compound & system & theory & remark & ionisation energy I from bulk E_v at the surface with positive bound charge [eV] & ionization energy from the bulk VBM at the negative polar surface [eV] \\
\hline
Pca2_1 HfO2 (111) slab in vacuum (3 cation layers) & polar direction c, 45 Å² surface cell with 1 H⁺ attached to the negative face and 1 OH⁻ to the positive face & HSE06 on r2SCAN+rVV10 geometries & this method missed its lab check; sensitive to the arrangement of H; the k-mesh can miss a band edge & 7.75 & 7.34 \\